[r²SCAN] cubic SiC (3C, F-43m) with 3.12% of the silicon atoms replaced by thallium (1.5×10²¹ cm⁻³), neutral dopants on a regular lattice, r2SCAN cell of the dopant-free crystal, SOC off (remark: not checked against measurements; its carriers are neither clearly free nor bound): magnetic moment per dopant = 0.95 μB, magnetic moment on Tl = 0.07 μB, magnetic moment on Tl's neighbors = 0.26 μB
[LAK on r2SCAN geometries] In2O3 (Ia-3) with Pb on 6.25% of the In sites (1.9×10²¹ cm⁻³), periodic array of neutral dopants, site beside 6 O, at the undoped r2SCAN lattice, site symmetry 2, no spin-orbit coupling (remark: not checked against measurements; another form is close in energy, and other methods may prefer it; its carriers are neither clearly free nor bound): magnetic moment per dopant = 0.70 μB, magnetic moment on Pb = 0.23 μB, magnetic moment on Pb's neighbors = 0.39 μB